{"formula": "4H-silicon carbide", "case": "Co in an interstitial position (Coᵢ), 4H polytype, charge +1, 2 unpaired electrons, no free-carrier scattering, 1e20 defects/cm³, averaged over directions", "xc": "r2SCAN + T-matrix and Boltzmann transport", "remark": "this method missed its lab check on dopants that give free carriers; the defect's scattering is probably a little low; leaves out scattering by the defect's spin or reorientation", "LTC at 300 K with the defect modelled as massless and altering only the interatomic force constants [W/(m·K)]": 336}